## cubic Nb2PtAl (Fm-3m, #225)
DFT (r2SCAN) results
share of sunlight that a flat surface absorbs: 41 %
plasmonic quality −ε1/ε2 at 633 nm: 0.00
reflectance at 633 nm: 53 %
transmittance of daylight through a film 10 nm thick: 23 %